First-principles data

hybrid DFT (HSE06) predicts that a (101̄1)-oriented TaCo₆Si₆ surface in #191 (10.9 Å thick) has a work function of 5.09 eV.